## wurtzite GaN (P63mc), (10-10) surface, 5.6 Å film
RPBE+D3 results
remark: doubtful: it includes the strain energy of another functional's geometry
surface energy σ: 1.61 J/m^2

## C49 TiSi2 (Cmcm), (001) surface, 7.1 Å film
rVV10 results
remark: doubtful: it includes the strain energy of another functional's geometry
surface energy σ: 1.68 J/m^2

## L12 HfAl3 (Pm-3m), (111) surface, 21.1 Å film
DFT (PBEsol) results
surface energy σ: 1.15 J/m^2

## CoP₂(010) slab (P2₁/c, No. 14), 8.3 Å slab
PET-MAD-S 1.6+D3(BJ) (machine-learned potential) results
surface energy σ: 2.01 J/m^2

## Ge₂Sb₂Se₅(010) slab (Cm, No. 8), 8.4 Å slab
DFT (PBE) results
remark: doubtful: it includes the strain energy of another functional's geometry
surface energy σ: 0.25 J/m^2

## CGeSi₂(112̄0) slab (R3m, No. 160), 6.7 Å slab
revPBE results
remark: doubtful: it includes the strain energy of another functional's geometry
surface energy σ: 0.37 J/m^2

## tetragonal Si₂W(001) slab, 11.7 Å slab
revPBE results
remark: doubtful: it includes the strain energy of another functional's geometry
surface energy σ: 2.42 J/m^2

## O₅Ta₂(010) slab (Cmmm, No. 65), 19.5 Å slab
MACE-MPA-0 (machine-learned potential) results
surface energy σ: 0.69 J/m^2